First-principles data

According to r²SCAN, intermetallic HfZr2Ga3Al6 (space group Fmmm) has a volume per atom of 17.3 Å^3/atom.

According to GGA-PBEsol, intermetallic Au2Ag3 (space group R-3m) (with the lattice vectors of Ni2Ag3) has a lowest q = 0 optical phonon frequency ν_opt (minus sign if imaginary) of 53.68 cm^-1.

According to PET-OMat-S (machine-learned potential), Cd2HgSeTe2 (space group Cm) (+2.25% shear, axes [001] and [010]) has an E(ε) − E(0) of 1.084 meV per atom and a shearing stress of 0.449 GPa.

At the DFT-LDA level, K2CdBr4 (space group C2/m) (remark: doubtful: it relaxed to a cell whose proportions differ from the given one's by over 8%) shows a Debye characteristic temperature from elastic data of 185.8 K.

According to HISS, intermetallic W2RhNi (space group Pmm2) has a volume per atom of 13.6 Å^3/atom.

At the r²SCAN level, intermetallic SrCuBi (space group I41md) (remark: without LO-TO splitting) shows a highest phonon wavenumber at q = 0 (without LO–TO splitting) of 164 cm^-1.

At the GGA-PBEsol level, the beryllium mercury telluride BeHg2Te3 (space group Cmc21) shows a formation energy per atom of -0.20 eV atom⁻¹.

At the GGA-PBEsol level, intermetallic Ca2PtAu3 (space group R-3m) shows a formation energy per atom of -0.71 eV atom⁻¹.

At the rMS-RPBEl level, AuCu I (uniaxial strain ∥ [100]: +2%, transverse dimensions constant) (remark: doubtful) shows an E(ε) − E(0) of 3.042 meV per atom.

According to TM, intermetallic HfFeIrGa (space group F-43m) has a volume per atom of 14.4 Å^3/atom.

At the DFT-LDA level, scandium aluminate (ScAlO3) (space group Pm-3m) shows a lowest q = 0 optical phonon frequency ν_opt (minus sign if imaginary) of -264.2 cm^-1.

According to MACE-MPA-0 (machine-learned potential), the lanthanum yttrium lithium sulfide La2Y3LiS8 (space group P1) has a Debye characteristic temperature from elastic data of 296.6 K.